Calculated properties

Calculations on the (001) surface of IrInO$_{4}$ (iridium indium oxide) (P2$_{1}$/c) (slab thickness = 13.1 Å) with r2SCAN+SOC yield an IP of 5.87 eV.
With N12-SX, we obtain for the (100) surface of Ba-Ga-Al compound BaGaAl (P4/nmm) (slab thickness = 4.4 Å) an IP of 2.58 eV.
Calculations on the (100) surface of InGaNSb (Pmn21) (7.6 Å film) with HSE06 hybrid DFT yield an IP of 5.27 eV.
Calculations on the (010) surface of Sc3GaAlN5 (Imm2) (4.4 Å film) with r2SCAN+D3(BJ)-ATM yield an IP of 4.03 eV.